DFT-LDA predicts that orthorhombic AlAs2Ga3Sb2 (Amm2) has an alloy formation enthalpy from the Amm2 parent compounds Ga3AlSb4 and Ga3AlAs4 of 32.41 meV/atom and a highest Γ-point phonon frequency of the simulation cell of 346.9 1/cm.
r²SCANh predicts that orthorhombic AlAs3Ga3Sb (Amm2) (remark: doubtful: it includes the strain energy of another functional's geometry) has an alloy formation enthalpy from the Amm2 parent compounds Ga3AlSb4 and Ga3AlAs4 of 47.24 meV/atom.